DFT results

Crystal & Space group & Theory & Formation enthalpy [eV atom⁻¹] \\
\hline
LiNiGa & P63/mmc & r²SCAN & -0.31 \\
Hf₂Cu₂In & P4/mbm & r²SCAN & -0.27 \\
Mg2ScNb3N6 & C2/m & r²SCAN & -1.40 \\
LaMgInSe₃ & Cmcm & r2SCAN+rVV10 & -1.42 \\